Computed values

According to a dielectric-dependent hybrid+SOC, SrZrO3/SrSnO3 on LaScO3(001) has a hole barrier from the first layer into the second of 0.106 eV, a calculated first layer's gap of 5.90 eV and a calculated second layer's gap of 4.25 eV. At the a dielectric-dependent hybrid+SOC level, KTa0.75Sb0.25O3/KNbO3 on PrScO3(001) shows a hole barrier from the first layer into the second of -0.351 eV, a calculated first layer's gap of 4.00 eV and a calculated second layer's gap of 2.82 eV. According to HSE06+SOC, Al0.9375Ga0.0625N/Al0.1875Ga0.8125N, pseudomorphic on GaN(0001) (remark: this method failed a lab check: barrier for holes) has a hole barrier from the first layer into the second of -0.344 eV. According to a dielectric-dependent hybrid+SOC, β-Al0.25In0.5Ga1.25O3/β-In0.25Ga1.75O3, pseudomorphic on β-Al0.25In0.5Ga1.25O3(−201) (remark: this method failed a lab check: barrier for holes) has a hole barrier from the first layer into the second of 0.188 eV. At the a dielectric-dependent hybrid+SOC level, β-Al0.25In0.25Ga1.5O3/β-Al0.5In0.25Ga1.25O3, pseudomorphic on β-Al0.25In0.25Ga1.5O3(001) (remark: this method failed a lab check: barrier for holes) shows a hole barrier from the first layer into the second of -0.0648 eV. According to a dielectric-dependent hybrid+SOC, LaScO3/SrHfO3, pseudomorphic on KTaO3(001) has a hole barrier from the first layer into the second of 0.489 eV, a calculated first layer's gap of 6.20 eV and a calculated second layer's gap of 6.31 eV. According to HSE06+SOC, Mg0.25Zn0.75O/ZnO, pseudomorphic on Cd0.1875Zn0.8125O(0001) (remark: this method failed a lab check: barrier for holes) has a hole barrier from the first layer into the second of -0.205 eV. According to a dielectric-dependent hybrid+SOC, KTaO3/CaZrO3, pseudomorphic on CaZrO3(001) has a hole barrier from the first layer into the second of 0.322 eV, a calculated first layer's gap of 3.73 eV and a calculated second layer's gap of 6.16 eV. According to HSE06+SOC, AlP0.5625Sb0.4375/MgS0.625Te0.375, pseudomorphic on InP(110) has a hole barrier from the first layer into the second of 1.16 eV, a calculated first layer's gap of 1.39 eV and a calculated second layer's gap of 2.82 eV. According to a dielectric-dependent hybrid+SOC, β-Ga2O3/β-Al0.25Ga1.75O3, pseudomorphic on β-Al0.25Ga1.75O3(010) (remark: this method failed a lab check: barrier for holes) has a hole barrier from the first layer into the second of -0.0305 eV. According to HSE06+SOC, Al0.1875Ga0.8125N/Al0.25Ga0.75N, pseudomorphic on Al0.1875Ga0.8125N(0001) (remark: this method failed a lab check: barrier for holes) has a hole barrier from the first layer into the second of 0.0547 eV. At the HSE06+SOC level, Si0.09375Ge0.90625/Zn0.375Mg0.625S0.5Se0.3125Te0.1875, pseudomorphic on GaAs(110) shows a hole barrier from the first layer into the second of 1.81 eV, a calculated first layer's gap of 0.745 eV and a calculated second layer's gap of 2.83 eV.